DFT results

Calculations on strontium pyrophosphate (Sr2P2O7) (#12) (+2.25% [001]/[010] shear strain) with r2SCAN yield a lowest zone-center optical phonon frequency (negative if imaginary) of 49.44 cm⁻¹, an average high-frequency dielectric constant of 2.568 and a static refractive index n(0) averaged over directions of 1.602.

With r2SCAN, we obtain for As1 N6 Sb1 (#146) (uniaxial ε_[11-20] = +1.5%, ε_⊥ = 0) a lowest zone-center optical phonon frequency (negative if imaginary) of 127.2 cm⁻¹.

Calculations on S3 Te1 Ti1 W1 (#156) with HSE06+D3(BJ) yield a lowest zone-center optical phonon frequency (negative if imaginary) of 43.30 cm⁻¹.

Calculations on TiTaMnNi (F-43m) (-1% biaxial strain in the (001) plane) with PBEsol yield a lowest zone-center optical phonon frequency (negative if imaginary) of 170.7 cm⁻¹.